Calculated properties

When a Ga atom (neighbours O at 1.82, 1.83 and 1.86 Å; H at 1.62 Å; nearest metal Ga at 3.06 Å; 1.62 Å from the defect) at an O vacancy holding two H (charge +2; as one H on metal and a hydroxyl; the missing O was bonded to 2 In and 1 Ga; nearest metals Ga at 1.8 Å, In at 2.3 Å, In at 2.4 Å, Ga at 3.2 Å and In at 3.4 Å) in amorphous InGaZnO4 of low density (5.24 g/cm³) is calculated with HSE06 ΔSCF on r2SCAN geometries (remark: not checked against measurements; a learned potential made the glass; without the cell's charged background, about 0.2 eV higher per unit of positive charge), the core-level Ga 2p binding-energy shift (relative to its element's mean in the defect-free film) is 0.46 eV.